Simulation summary

YNbO4 (P2/c) by r²SCAN (remark: doubtful: it includes the strain energy of another functional's geometry) -> formation energy -3.52 eV/atom
Ni3Cu2Ge2 (R-3m, no. 166), neutral H in an interstitial position, 28-atom cell, from the pure elements by HSE06 (remark: doubtful: it includes the strain energy of another functional's geometry) -> ΔEf 0.38 eV
AlFe2Ta (P4/mmm, no. 123), neutral Ta vacancy defect, 32-atom cell, from the pure elements by r²SCAN -> ΔEf 4.66 eV
Ni2PtFe2Mn (P4mm, no. 99) by GGA-PBEsol (remark: not the ground state; without LO-TO splitting) -> top zone-centre optical mode 283 cm^-1
LaSbO4 (C2/c, no. 15), F on the O site (4-fold site), 1 in 16 by WC -> total magnetization of the cell 0.927 μ_B, largest atomic spin magnetic moment 0.288 μ_B
Al2NiTi (P3m1, no. 156) by r²SCAN -> formation energy -0.20 eV/atom
Al2Ga2Co3 (R-3m, no. 166), (0001) surface, 12.8 Å film by PET-OMat-S (machine-learned potential) -> surface energy 1.22 J/m2
Sn4CoFe (I422, no. 97), (1 0 0) surface, 6.3 Å film by HSE06 -> theoretical band gap Eg 0.00 eV